Cu2ScTe4Y (space group P3m1) / HSE06+D3 / net magnetic moment: 0.00 μB/atom
OSi3Zr5 (space group P63/mcm) / r2SCAN meta-GGA / formation energy: -1.39 eV/atom
sulvanite Cu3S4V (space group P-43m), element: Cu / harmonic phonons in HSE06 (as a correction to r²SCAN's) / lowest optical phonon at Γ (negative if imaginary) by HSE06: 88 cm⁻¹ / highest phonon at Γ without the LO shift by HSE06: 463 cm⁻¹ / lowest phonon among the waves that double the cell (negative if imaginary) by HSE06: 45 cm⁻¹ / most imaginary phonon (negative, or 0 if there is none) by HSE06: 0 cm⁻¹ / top of the phonon spectrum by HSE06: 476 cm⁻¹ / mean phonon frequency by HSE06: 233 cm⁻¹
beta-CN2Sr / r2SCAN meta-GGA / highest vibration at Γ, without the longitudinal shift: 2040 cm⁻¹ / strongest Raman line between 120 and 400 cm⁻¹: 233 cm⁻¹ / scattering efficiency of the strongest Raman line between 120 and 400 cm⁻¹: 437.6 10⁻⁹ per cm and steradian / scattering efficiency of all the Raman lines between 120 and 400 cm⁻¹, longitudinal ones aside: 437.6 10⁻⁹ per cm and steradian / share of the strongest Raman line between 120 and 400 cm⁻¹ in the spectrum's area: 79 %
Al2Cl6Mg (space group R-3) / r²SCAN+rVV10 / formation energy: -1.76 eV/atom
AgTeTl (space group Pnma), gap: HSE06, wavelength: 589, thickness: 500 / r²SCAN+rVV10 with independent particles and HSE06's gap, at long wavelengths / long-wave refractive index by independent particles: 3.79 / long-wave birefringence by independent particles: 0.270
HgBr2 (space group R-3m) / r²SCAN+D4 / mean electron effective mass: 0.29 m_e
Cl2CuLi3 (space group P4/nmm) / r2SCAN meta-GGA / width of the hyperbolic range of photon energy: 0.51 eV / chroma C*: 12 / lightness L*: 77 / redness a*: 1 / yellowness b*: 12 / share of sunlight that a flat surface absorbs: 54 %